{"formula": "Ti2TaOs", "sg": "P4/mmm", "xc": "MACE-MPA-0 (machine-learned potential)", "C44 [GPa]": 82.87, "Poisson's ratio from the Hill-averaged bulk and shear moduli": 0.331, "longitudinal sound velocity vl (polycrystalline) [km s⁻¹]": 4.838, "aggregate shear-wave velocity VS [km s⁻¹]": 2.430, "Debye characteristic temperature from elastic data [K]": 321.6}
{"formula": "CaY3Al8", "sg": "R3m", "xc": "MACE-MPA-0 (machine-learned potential)", "C44 [GPa]": 51.46, "Poisson's ratio from the Hill-averaged bulk and shear moduli": 0.209, "longitudinal sound velocity vl (polycrystalline) [km s⁻¹]": 6.206, "aggregate shear-wave velocity VS [km s⁻¹]": 3.763, "Debye characteristic temperature from elastic data [K]": 452.3}
{"formula": "tetragonal BaZrS₃", "xc": "PET-MAD-S 1.6 (machine-learned potential)", "C44 [GPa]": 15.97, "Poisson's ratio from the Hill-averaged bulk and shear moduli": 0.328, "longitudinal sound velocity vl (polycrystalline) [km s⁻¹]": 5.186, "aggregate shear-wave velocity VS [km s⁻¹]": 2.625, "Debye characteristic temperature from elastic data [K]": 299.4}
{"formula": "Ti5In4Ga", "sg": "P4/mmm", "xc": "PET-OMat-S (machine-learned potential)", "C44 [GPa]": 76.28, "Poisson's ratio from the Hill-averaged bulk and shear moduli": 0.268, "longitudinal sound velocity vl (polycrystalline) [km s⁻¹]": 4.894, "aggregate shear-wave velocity VS [km s⁻¹]": 2.756, "Debye characteristic temperature from elastic data [K]": 344.8}